Simulation summary

## CaScGa (P4/nmm)
GGA-PBEsol results
elastic constant C$_{33}$: 66.38 GPa
elastic constant C$_{44}$: 19.57 GPa
Drude plasma energy ħω_p averaged over directions: 2.044 eV
intraband plasma energy for polarisation parallel to the basal plane: 2.138 eV
c-axis Drude plasma frequency: 1.842 eV
direction-averaged ρλ: 36.41 10⁻¹⁶ Ω m²

## TiAu5 (P-62m), on the lattice of ScAu5
HISS results
remark: doubtful: the average over energy may be far from the value at the Fermi level itself, and can even change the other way
average DOS within approximately ±0.2 eV of the Fermi level: 0.521 states/eV per atom

## CuNiSb (P4/nmm)
r2SCAN+rVV10 results
average DOS within approximately ±0.2 eV of the Fermi level: 0.572 states/eV per atom

## Al$_{2}$PSb (Cm)
GGA-PBEsol results
remark: without LO-TO splitting
highest phonon wavenumber at q = 0 (without LO–TO splitting): 417 cm⁻¹